DFT results

Germanium substituting for cobalt in Co₂Si₂Zr in I4/mmm, no. 139 (1 in every 10 substituted) was studied in rMS-RPBEl, where its density of states within about 0.4 eV of the Fermi level equals 0.524 states/eV per atom.

Within r2SCAN+rVV10, a neutral fluorine interstitial in S₈SnTaW₂ in Imm2, no. 44 (supercell size: 24 atoms, reference: pure elements) (remark: doubtful: the cells may differ in a second way, such as a distortion that only some of them made, so their differences needn't come from the stated change) is found to have a formation energy of -1.86 eV.

Within LDA, a 2D sheet of PtSSe₃Zr in Cm, no. 8 (2 monolayers) (remark: doubtful) is found to have an electron affinity of 5.03 eV.

Within PET-OMat-S (machine-learned potential), silicon substituting for arsenic in AsGa₆P₄Sb in Pm, no. 6 (1 in every 4 substituted) is found to have a substitution energy of 0.97 eV.